DFT results

HLE17 run on (0001)-oriented rhombohedral samarium oxyfluoride surface, 6.4 Å film finished: computed energy band gap = 0.00 eV
r2SCAN+D3(BJ) run on Sc2Cu2Zn3 (C2/m), (100) surface, 12.5 Å film finished: work function = 3.46 eV
PBEsol run on Ba4PdRh7Cd4 (Cm) finished: mean atomic volume = 24.8 Å^3/atom
AM05 run on Pb3SnS2Se2 (Cmmm), neutral Pb monovacancy (next to 2 S and 4 Se), 32-atom cell, from the pure elements finished: energy of formation = 1.44 eV